First-principles data

decomposition of surface-bound IrO(CH2CHCH2) to surface-bound Ir(CH2CHCH2) and oxygen adatom on Ir(111) / rev-vdW-DF2 / d(Ir–O) at the transition state for the bond being cleaved 2.43 Å / TS imaginary mode frequency with a frozen slab (absolute value) 175 cm^-1 / net Bader charge on the adsorbate in the activated complex -0.46 e / zero-point energy correction to the forward activation energy -0.01 eV
reaction Ir(acac)* + H* → Ir* + Hacac* on Al/Ir-terminated IrAl(110), Hacac: acetylacetone (enol), acac: acetylacetonate / rev-vdW-DF2 / d(Ir–O) at the transition state for the bond being cleaved 3.64 Å / TS O···H distance (bond formation) 1.19 Å / TS imaginary mode frequency with a frozen slab (absolute value) 1007 cm^-1 / net Bader charge on the adsorbate in the activated complex -1.77 e / zero-point energy correction to the forward activation energy -0.06 eV